La$_{2}$Th (I4/mmm, no. 139) by r²SCAN => energy of formation 0.00 eV per atom
silver tetrafluoroaurate (I4/mcm, no. 140) by r²SCAN+rVV10 => calculated band gap 1.16 eV